DFT results

Within r2SCAN+rVV10//rev-vdW-DF2, the Langmuir–Hinshelwood step BH3* + Br* → BH2* + HBr* on the (110) surface of Mo precovered with 6.2 Br per nm² (simulation cell of 1.12 nm² in the surface plane) (remark: the same calculation in rev-vdW-DF2 missed its lab check on clean surfaces' barriers; the barrier may be too high, as the path starts above the reactants' lowest state) is found to have an activation barrier from the separately adsorbed reactants of 2.83 eV and a reverse activation barrier from the separately adsorbed products of 0.77 eV.
Within RPBE//rev-vdW-DF2, the reaction Ru(C2H5)Cp(CO)2* + O* → Ru(C2H4)Cp(CO)2* + OH* on Ru(0001) is found to have an activation barrier from the separately adsorbed reactants of 1.99 eV.
the elementary step cyclo[CCH(O)CH2CH2CCHCHCH]* + O* -> cyclo[C(O)CCHCHCHCCH2CH2]* + OH* on the Rh(211) surface was studied in r2SCAN+rVV10//rev-vdW-DF2 (remark: the same calculation in rev-vdW-DF2 missed its lab check; the slab's lower magnetic state isn't used), where its activation barrier from the separately adsorbed reactants equals 1.19 eV.